Relaxed structures from a DFT study of an O vacancy near the interface of HfO2/SiO2 on Si(110)

They can include metastable forms and reference structures, such as a clean host or a free molecule. Learned potentials proposed many of the starting structures, and made any amorphous part.

A periodic cell (H8Hf68O259Si244), relaxed in HSE06:
579
Lattice="10.8885 11.549 0 -10.8885 11.549 0 -0.6497 0.8591 35.8661" pbc="T T T"
Si 2.408 5.853 0.19
Si 2.408 17.401 0.19
Si -2.857 5.997 0.309
Si 1.184 7.907 0.332
Si -4.164 7.973 0.282
Si 6.726 7.973 0.287
Si -8.334 9.857 0.262
Si 2.556 9.858 0.256
Si -2.858 17.545 0.311
Si 1.182 19.454 0.336
Si -2.975 10.038 0.352
Si 7.915 10.038 0.357
Si -4.115 15.509 0.38
Si 6.778 15.509 0.38
Si -4.378 11.93 0.54
Si 6.513 11.93 0.541
Si -2.77 13.597 0.54
Si 8.122 13.596 0.546
Si -8.289 13.682 0.492
Si 2.603 13.683 0.486
Si 1.123 3.939 0.563
Si -9.641 11.769 0.592
Si 1.248 11.772 0.574
Si 1.124 15.487 0.559
Si 3.938 5.96 2.098
Si 3.939 17.508 2.098
Si -5.572 7.904 2.2
Si 5.318 7.905 2.204
Si -6.991 9.794 2.24
Si 3.899 9.795 2.233
Si -1.536 5.977 2.296
Si -0.154 7.915 2.298
Si -1.546 9.852 2.281
Si -5.528 15.613 2.297
Si 5.364 15.613 2.295
Si -1.537 17.525 2.298
Si -0.154 19.463 2.304
Si -1.544 21.402 2.287
Si -1.433 2.094 2.446
Si -5.697 11.75 2.417
Si 5.192 11.75 2.415
Si -1.436 13.643 2.438
Si -6.947 13.721 2.401
Si 3.945 13.723 2.395
Si -0.104 0.167 2.491
Si -0.179 4.053 2.469
Si -0.107 11.716 2.465
Si -0.18 15.602 2.464
Si 2.605 5.985 4.128
Si 2.605 17.531 4.128
Si -2.868 5.992 4.225
Si -4.258 7.89 4.173
Si 1.203 7.888 4.22
Si 6.632 7.891 4.179
Si -8.307 9.79 4.219
Si -2.881 9.804 4.221
Si 2.582 9.79 4.208
Si 8.01 9.806 4.227
Si -4.217 15.617 4.245
Si 6.676 15.615 4.244
Si -2.87 17.541 4.227
Si 1.204 19.436 4.226
Si 1.223 4.085 4.325
Si -4.236 11.729 4.255
Si 1.262 11.73 4.317
Si 6.654 11.73 4.254
Si -8.334 13.701 4.291
Si -2.893 13.664 4.272
Si 2.555 13.703 4.282
Si 8 13.662 4.28
Si 1.221 15.634 4.322
Si -9.629 11.728 4.353
Si -1.513 5.981 6.15
Si 3.931 5.976 6.105
Si -5.596 7.886 6.104
Si 5.298 7.889 6.114
Si -6.94 9.809 6.147
Si 3.951 9.809 6.135
Si 3.931 17.52 6.105
Si -1.505 2.121 6.199
Si -0.151 4.06 6.234
Si -0.136 7.889 6.158
Si -1.516 9.805 6.152
Si -5.594 11.741 6.162
Si -0.156 11.737 6.168
Si 5.295 11.744 6.158
Si 10.739 11.734 6.222
Si -6.94 13.676 6.175
Si -1.51 13.674 6.188
Si 3.95 13.681 6.166
Si -5.592 15.606 6.151
Si -0.155 15.612 6.23
Si 5.304 15.604 6.15
Si -1.516 17.533 6.153
Si -0.134 19.438 6.166
Si -1.514 21.355 6.162
Si -2.885 5.976 8.05
Si -4.263 7.883 8.028
Si 6.629 7.89 8.046
Si 1.241 11.741 8.032
Si 1.23 4.039 8.149
Si 2.59 5.958 8.069
Si 1.244 7.899 8.064
Si -8.288 9.818 8.09
Si -2.899 9.803 8.072
Si 2.596 9.82 8.068
Si 7.998 9.81 8.083
Si -9.651 11.734 8.113
Si -4.242 11.746 8.079
Si 6.648 11.748 8.075
Si -8.299 13.668 8.093
Si -2.877 13.675 8.114
Si 2.585 13.679 8.078
Si 8.026 13.666 8.129
Si -4.24 15.596 8.075
Si 1.221 15.596 8.148
Si 6.66 15.589 8.076
Si -2.888 17.529 8.054
Si 2.593 17.508 8.073
Si 1.246 19.448 8.075
Si -1.444 5.982 9.898
Si -5.625 7.878 9.945
Si -0.178 11.726 9.866
Si -1.458 17.546 9.91
Si -1.455 2.105 10.041
Si 3.924 5.924 10.032
Si -0.124 7.913 9.967
Si 5.252 7.88 9.957
Si -1.519 9.814 9.98
Si 3.92 9.823 10.031
Si -5.604 11.743 9.995
Si 5.275 11.751 9.98
Si -6.981 13.673 10.038
Si -1.471 13.669 10.018
Si 3.904 13.684 10.024
Si -5.573 15.569 10.015
Si 5.323 15.569 10.012
Si 3.931 17.474 10.035
Si -0.12 19.465 9.98
Si -1.514 21.367 9.999
Si -0.14 23.266 10.005
Si -0.139 4.057 10.075
Si -6.961 9.818 10.052
Si -0.149 15.618 10.077
Si -4.136 7.858 11.734
Si 1.133 11.73 11.749
Si -2.767 5.978 11.782
Si 6.7 7.868 11.784
Si 2.378 13.715 11.848
Si -4.017 15.567 11.802
Si 6.877 15.56 11.805
Si -2.795 17.544 11.789
Si 1.252 7.861 11.874
Si -2.832 9.816 11.945
Si 8.016 9.817 11.928
Si -9.715 11.721 11.937
Si -4.205 11.758 11.87
Si 6.673 11.77 11.853
Si -8.497 13.72 11.875
Si 1.257 19.408 11.89
Si 2.551 5.932 11.982
Si -8.331 9.818 12.01
Si 2.523 9.839 11.96
Si -2.77 13.6 11.979
Si 8.125 13.596 11.991
Si 2.562 17.484 11.99
Si 1.04 4.063 12.133
Si 1.044 15.617 12.129
Si 5.39 15.643 13.522
Si -5.488 15.663 13.532
Si -5.426 7.969 13.63
Si -5.725 11.976 13.623
Si 5.154 11.981 13.6
Si -7.013 13.903 13.597
Si 3.847 13.893 13.591
Si 5.373 8.003 13.676
Si -6.709 9.87 13.744
Si 4.094 9.923 13.732
Si -0.118 11.71 13.696
Si -1.595 5.984 13.793
Si 4.074 6.004 13.79
Si -0.065 7.771 13.782
Si -1.612 17.534 13.792
Si 4.102 17.553 13.786
Si -0.102 19.334 13.769
Si -1.434 21.23 13.817
Si -1.375 9.683 13.851
Si -0.112 23.219 13.894
Si -1.653 1.886 14.121
Si -0.438 3.982 14.146
Si -1.653 13.446 14.104
Si -0.437 15.54 14.143
O 1.245 11.864 14.665
H -2.59 6.189 14.881
O -4.404 8.299 14.869
H 5.865 12.227 14.855
H -5.016 12.273 14.867
H -2.603 17.738 14.884
O 6.315 8.325 14.979
O -7.574 14.34 15.117
O 3.299 14.344 15.113
O 0.849 7.78 15.18
O -5.239 15.525 15.2
O 5.645 15.503 15.191
O 0.773 19.378 15.186
O -2.17 20.846 15.247
O 3.514 5.48 15.28
O -2.088 9.349 15.309
O 3.535 17.037 15.277
O -6.834 9.507 15.363
O 3.839 9.713 15.356
O -2.63 13.032 15.391
O 8.233 13.031 15.391
O 0.252 4.227 15.649
O 0.242 15.787 15.654
Si -6.767 15.593 15.837
Si 4.12 15.59 15.83
Si -3.593 9.23 15.901
Si 7.255 9.22 15.93
Si -9.884 11.492 15.966
O -4.024 10.791 16.061
O 6.852 10.786 16.107
Si 1.261 11.525 16.232
O -8.305 11.292 16.326
O 0.45 10.134 16.356
O 0.276 21.68 16.48
Si 0.935 8.606 16.555
Si -3.265 12.13 16.605
Si 7.61 12.137 16.618
Si 0.844 20.172 16.581
Si -7.514 9.935 16.741
Si 3.443 9.903 16.887
O 2.698 11.343 16.932
O -10.318 12.706 16.906
O 0.5 12.674 17.007
O 2.359 20.278 17.121
Si -0.14 4.473 17.187
O 2.426 8.665 17.18
Si -0.145 16.041 17.191
O -1.504 5.343 17.344
O -3.763 8.513 17.323
O 7.188 8.489 17.351
O -6.831 15.483 17.424
O 4.047 15.478 17.418
O -1.502 16.919 17.355
O -4.347 12.96 17.507
O 6.526 12.967 17.513
O -2.101 11.64 17.621
O 8.789 11.668 17.625
O -0.04 8.02 17.671
O -0.044 19.497 17.715
O -0.45 3.12 18.004
O 1.035 5.24 17.993
O -6.555 10.109 18.037
O -0.481 14.697 18.013
O 1.04 16.784 18.007
O 4.523 9.911 18.091
Si 0.518 1.881 18.324
Si 0.473 13.467 18.386
O -3.854 5.897 18.615
O -3.848 17.433 18.644
Si -2.266 5.758 18.683
Si -2.26 17.293 18.708
O -8.935 13.838 18.971
O 1.928 13.856 18.992
O -1.92 7.337 19.113
Si -4.373 13.36 19.086
Si 6.513 13.357 19.094
Hf -4.06 7.95 19.153
Si -0.418 7.996 19.217
O -1.922 18.866 19.174
Hf -4.038 19.488 19.18
O -3.597 14.731 19.322
O 7.295 14.726 19.326
Hf -7.241 15.268 19.332
Hf 3.643 15.261 19.327
Si -0.42 19.525 19.262
Hf -1.768 11.135 19.477
Hf 9.13 11.127 19.471
O -0.065 0.958 19.562
Si 1.224 5.529 19.596
O -6.142 7.997 19.588
Si 4.226 9.488 19.649
Si -6.715 9.572 19.579
O -0.111 12.561 19.63
Si 1.229 17.071 19.61
O 4.771 7.912 19.67
O -5.879 13.609 19.734
O 5.003 13.611 19.734
O 2.809 5.561 19.825
O -3.18 9.63 19.848
O 2.815 17.127 19.831
O 7.72 9.628 19.869
O -3.61 12.182 19.949
O 7.267 12.171 19.95
O 0.559 6.97 19.981
O -0.522 9.433 19.954
O 0.556 18.498 20.026
O -0.516 20.975 19.968
O -1.92 5.008 20.074
O -8.192 9.834 20.134
O 2.737 9.806 20.129
O -1.899 16.522 20.086
O 0.544 4.363 20.475
O 0.57 15.883 20.477
O -5.883 16.337 20.504
O 4.999 16.346 20.465
O -5.671 10.218 20.628
Hf -3.92 4.568 20.699
O 5.242 10.138 20.717
Hf -3.906 16.103 20.721
O -4.239 6.745 20.979
Hf -9.288 13.008 21.044
O -4.195 18.272 21.012
Hf 1.598 13.02 21.062
O -7.9 14.494 21.109
O 2.993 14.5 21.114
Hf 4.485 6.651 21.421
Hf 4.441 18.212 21.362
O -1.869 11.284 21.517
O 9.037 11.307 21.507
Hf -3.997 10.773 21.553
Hf 6.916 10.781 21.583
O -7.73 12.039 21.794
O 3.158 12.036 21.788
Hf -0.821 4.707 21.914
Hf -0.803 16.182 21.921
O 3.088 7.978 22.027
O -10.184 11.208 21.979
O 0.708 11.207 21.981
Hf -6.31 13.653 21.964
Hf 4.579 13.653 21.967
O 6.368 14.626 22.042
O 3.052 19.525 21.994
O -1.38 7.438 22.085
Hf -8.425 10.007 22.137
Hf 2.471 10.003 22.136
O -4.506 14.61 22.057
O -1.352 19.03 22.107
Hf -0.925 9.424 22.213
Hf -0.905 21.008 22.235
O -2.856 5.048 22.499
O -2.813 16.583 22.513
O -3.134 9.211 22.551
O 7.78 9.231 22.59
O -5.238 12.006 22.616
O 5.647 12.01 22.617
O -1.449 2.926 22.701
O -1.462 14.412 22.695
O 1.004 2.157 22.802
O 3.39 5.588 22.79
Hf -3.202 7.134 22.795
O 0.996 13.715 22.814
O 3.391 17.141 22.76
Hf -3.156 18.682 22.806
O 0.927 8.781 22.919
O 0.512 5.57 22.975
O 0.497 17.1 22.975
O 0.933 20.347 22.956
O -5.322 7.41 23.074
O 5.601 7.402 23.1
Hf -0.761 12.416 23.233
Hf 10.122 12.456 23.228
Hf 1.774 6.988 23.446
Hf 1.759 18.532 23.433
O -7.113 10.017 23.747
O -7.141 14.448 23.704
O 3.743 14.45 23.703
Hf 7.556 14.479 23.734
O 3.77 10.025 23.756
O 8.212 12.557 23.848
Hf -3.327 14.441 23.752
O -1.122 10.476 23.875
O -2.662 12.517 23.898
O -1.113 22.074 23.89
O -4.923 16.229 24.449
O 5.963 16.244 24.441
Hf -6.886 16.391 24.524
Hf 3.998 16.403 24.504
Hf -6.025 8.489 24.611
Hf 4.865 8.494 24.615
O -4.621 10.117 24.631
O 6.267 10.126 24.634
Hf -5.933 11.671 24.565
Hf 4.959 11.682 24.569
O -2.58 6.738 24.738
Hf 1.901 13.848 24.725
Hf -8.989 13.85 24.718
O -2.569 18.262 24.747
O 3.323 7.115 24.833
O -4.849 13.413 24.801
O 6.039 13.428 24.797
O 3.313 18.655 24.81
O -10.707 12.722 25
O 0.196 12.686 24.999
O -7.771 12.331 25.242
O 3.124 12.335 25.249
O 2.079 4.28 25.257
O 2.081 15.83 25.25
O 0.677 6.808 25.355
Hf -2.624 10.542 25.409
Hf 8.26 10.53 25.408
O 0.676 18.348 25.352
O -2.954 3.531 25.636
O -2.954 15.062 25.645
Hf -3.756 5.453 26.005
O -5.044 7.091 25.989
O -1.209 9.208 25.995
Hf -3.755 16.991 26.009
O -5.036 18.633 25.995
O -1.223 20.739 25.972
Hf -1.104 7.333 26.106
Hf -1.102 18.867 26.111
O -1.993 12.02 26.474
O 8.888 12.022 26.453
O 3.885 5.41 26.648
O -6.407 9.227 26.588
O 4.491 9.226 26.588
O -5.66 11.804 26.627
O 5.237 11.806 26.629
O 3.886 16.964 26.642
Hf -4.461 13.892 26.744
Hf 6.436 13.901 26.738
Hf 1.744 5.679 26.794
Hf 1.75 17.224 26.789
O -9.296 13.604 26.875
O 1.593 13.607 26.876
Hf -10.996 12.079 27.038
Hf -0.101 12.072 27.048
O -3.543 9.867 27.08
O 7.352 9.863 27.086
O -6.49 14.112 27.209
O 4.406 14.112 27.211
O -2.314 6.138 27.314
O -2.314 17.677 27.321
O -9.168 10.839 27.365
O 1.73 10.837 27.37
Hf -7.653 12.354 27.401
Hf 3.242 12.356 27.404
O -4.668 15.82 27.409
O 6.222 15.829 27.402
Hf -6.447 7.338 27.456
Hf 4.445 7.335 27.454
O 0.137 4.682 27.567
O 2.432 7.541 27.602
O 0.14 16.235 27.568
O 2.428 19.09 27.598
Hf -5.198 10.209 27.905
Hf 5.695 10.208 27.908
O -0.141 7.426 27.974
O -0.147 18.982 27.978
Hf 1.11 9.042 28.268
Hf 1.108 20.593 28.269
Hf -6.499 15.738 28.428
Hf 4.394 15.741 28.423
O -0.434 1.768 28.468
O 2.45 4.559 28.466
O -0.494 10.463 28.492
O -4.058 13.161 28.504
O 6.841 13.179 28.501
O -0.426 13.315 28.477
O 2.455 16.108 28.462
O -0.502 22.012 28.486
Hf 1.029 3.054 28.693
Hf 1.032 14.605 28.695
O -5.564 8.507 28.93
O 5.324 8.506 28.931
Hf -1.127 5.684 28.973
O -6.618 11.438 29.006
O 4.278 11.441 29.007
Hf -1.126 17.234 28.978
O -5.996 17.616 29.028
O 4.894 17.618 29.027
O -8.267 13.387 29.259
O 2.625 13.388 29.258
O -2.637 4.628 29.724
O -2.829 11.298 29.691
O 8.056 11.302 29.684
O -2.636 16.178 29.73
Si -1.36 10.658 29.858
Si -1.364 22.21 29.854
Si -3.576 12.704 29.964
Si 7.315 12.713 29.96
O 0.188 4.349 30.129
O 1.742 8.958 30.071
O 0.19 15.9 30.131
O 1.741 20.51 30.072
O -6.22 14.847 30.329
O 4.669 14.852 30.327
O -1.633 9.194 30.384
O -1.637 20.751 30.392
O -1.17 6.752 30.638
Hf -5.534 7.234 30.632
Hf 5.354 7.233 30.632
Hf -6.793 12.69 30.581
Hf 4.099 12.695 30.582
O -2.563 13.75 30.632
O 8.332 13.751 30.635
O -1.172 18.306 30.641
O -0.448 11.506 30.88
O -4.869 12.458 30.892
O 6.023 12.466 30.888
O -0.455 23.064 30.874
O -3.672 7.591 31.023
O -3.674 19.143 31.023
Si -2.719 3.753 31.069
Si -2.721 15.299 31.071
Si -2.108 7.915 31.216
Si -2.11 19.468 31.22
O -6.903 8.401 31.381
O 3.986 8.4 31.383
Si 2.394 8.496 31.495
Si 2.394 20.045 31.495
O 0.428 2.332 31.649
O 0.429 13.88 31.646
Si 0.05 3.913 31.701
Si 0.05 15.46 31.703
Si -5.7 15.603 31.722
Si 5.191 15.606 31.72
O -6.051 17.151 31.703
O 4.837 17.154 31.704
O 1.79 7.056 31.922
O -4.103 15.459 31.879
O 6.787 15.462 31.876
O 1.791 18.604 31.921
O -1.501 4.097 32.105
O -7.591 11.788 32.13
O 3.302 11.789 32.128
Si -11.102 12.464 32.14
Si -0.21 12.463 32.14
O -1.501 15.641 32.106
O 1.104 4.672 32.658
O 1.992 9.531 32.653
O 1.102 16.221 32.66
O 1.994 21.078 32.656
O -1.911 8.31 32.773
O -6.455 14.676 32.84
O 4.438 14.675 32.837
O -1.916 19.858 32.778
O -1.592 12.669 32.947
O 9.298 12.671 32.955
Si -8.603 11.037 33.142
Si 2.289 11.039 33.14
O -10.017 11.804 33.118
O 0.876 11.809 33.12
Si 1.291 6.203 33.187
Si 1.291 17.753 33.186
O -0.176 6.619 33.685
O -0.176 18.171 33.684
Si -1.307 7.672 34.102
Si -1.308 19.22 34.105
O 2.275 6.412 34.479
Si -1.913 12.703 34.521
Si 8.977 12.7 34.529
Si -6.518 14.621 34.467
Si 4.375 14.62 34.465
O 2.275 17.962 34.479
O -8.142 10.936 34.706
O 2.753 10.933 34.702
O -2.459 6.882 34.911
O -2.702 11.337 34.913
O 8.183 11.334 34.915
O -2.728 14.043 34.946
O -2.456 18.426 34.916
H -5.712 8.797 34.955
O -0.624 8.825 35.011
H 5.178 8.801 34.96
O -5.836 13.252 35.019
O 5.058 13.252 35.018
O 8.167 14.043 34.953
O -8.058 14.624 34.956
O 2.835 14.625 34.951
O -5.757 15.966 34.978
O 5.138 15.964 34.976
O -0.626 20.373 35.015
O -0.502 1.235 35.272
H -0.473 4.622 35.293
O -0.498 12.798 35.252
H -0.472 16.168 35.29
